Cs2F5MoO, (100)-cut slab, film thickness ~10 Å, {110}-oriented with respect to the parent cubic axes by SOGGA → EA 3.37 eV